DFT results

Calculations on PbSnI₄ [R-3m, No. 166] with LDA yield a me* of 0.30 m0. Calculations on CsPbBr₂I [Amm2, No. 38] (-1.5% uniaxial strain along [100]) with PBE (remark: doubtful: the result may have an error that comes from the set-up or the analysis) yield a me* of 0.25 m0. With r2SCAN+rVV10, we obtain for Ga6Al2P7As [P3m1] a me* of 0.30 m0. With LDA, we obtain for α-trigermanium tetranitride (-1% biaxial strain in the (0001) plane) a me* of 0.28 m0. With PBE+D3(BJ), we obtain for MgCdZn₂S₄ [P3m1, No. 156] (+1.5% uniaxial strain along [11-20]) a me* of 0.18 m0. Calculations on Mg2SSe [P4/mmm] (+1.5% uniaxial strain along [110]) with LDA (remark: doubtful) yield a me* of 0.31 m0. With optB88-vdW, we obtain for NaLiNb₂O₆ [R3, No. 146] a me* of 1.58 m0. Calculations on GeSSe [P3m1, No. 156] with r2SCAN+rVV10 yield a me* of 0.32 m0. Calculations on Mo₄S₃Se₂Te₃ [Pm, No. 6] with LDA yield a me* of 0.54 m0. With optB88-vdW, we obtain for WMoSe₂Te₂ [P3m1, No. 156] (+4.5% shear strain between [11-20] and [0001]) (remark: doubtful: the differences between the cells may be largely numerical noise or rounding) a me* of 0.60 m0. With PBEsol, we obtain for Na6S2O8FCl [Fm-3m] a me* of 0.54 m0. Calculations on GeSi5 [Pmma] (-2.4% uniaxial strain along [010], other dimensions held) with PBE (remark: doubtful) yield a me* of 0.29 m0. With mBJ, we obtain for HfZrSnSiO₈ [Pmmm, No. 47] a me* of 0.67 m0. With LDA, we obtain for InScZnO₄ [R3m, No. 160] a me* of 0.27 m0. Calculations on GeSi2N4 [Pm] (+1% biaxial strain in the (100) plane) with GFN1-xTB (tight binding) (remark: doubtful) yield a me* of 0.82 m0. Calculations on lead zirconate titanate 50/50 (Pb₂ZrTiO₆) [P4/mmm, No. 123] (at 12 GPa) with r2SCAN+rVV10 (remark: doubtful) yield a me* of 0.76 m0. Calculations on ZnAl₂SiO₆ [P-3m1, No. 164] (at 1.5 GPa) with PBE+D3(BJ) yield a me* of 0.44 m0. With PBE, we obtain for CaHf2O5 [Cmcm] a me* of 1.91 m0. Calculations on LaCuOS [P4/nmm] (+0.5% biaxial strain in the (110) plane) with PBE yield a me* of 0.66 m0. Calculations on CsRbCd₂F₆ [Fm-3m, No. 225] (+2% uniaxial strain along [111], other dimensions held) with PBE yield a me* of 0.42 m0. With GLLB-SC, we obtain for a 2D form of Mo₂SSe₃ (-0.8% biaxial strain in its plane) a me* of 0.52 m0. Calculations on Sr₂ScTaO₆ [C2/c, No. 15] with r2SCAN+D3(BJ) yield a me* of 0.69 m0. With PBEsol, we obtain for In₆P₅As [Cm, No. 8] a me* of 0.03 m0. With r2SCAN, we obtain for HfZr₃O₈ [C222, No. 21] (+2.25% biaxial strain in the (001) plane, other dimensions held) a me* of 0.71 m0. Calculations on HfSi₅N₈ [I-4, No. 82] with rev-vdW-DF2 yield a me* of 0.78 m0. With PBE, we obtain for magnesium monoxide (MgO) [R-3m, No. 166] (+1% biaxial strain in the (0001) plane) a me* of 0.38 m0. Calculations on MgZn₃O₄ [Pmm2, No. 25] (+1.6% uniaxial strain along [100]) with PBEsol yield a me* of 0.21 m0. Calculations on Pb₃HfZr₂O₉ [Cmmm, No. 65] with PBE (remark: doubtful) yield a me* of 0.30 m0. Calculations on Rb₅CuSe₃ [P-62m, No. 189] (+3% biaxial strain in the (11-20) plane) with r2SCAN yield a me* of 0.28 m0. With GLLB-SC, we obtain for CdZnTe2 [Cm] (+3% biaxial strain in the (001) plane) a me* of 0.09 m0. Calculations on Pb₃ZrTi₂O₉ [P4/mmm, No. 123] with PBEsol yield a me* of 0.72 m0. With PBEsol, we obtain for Ga₂AlN₃ [P3m1, No. 156] a me* of 0.22 m0.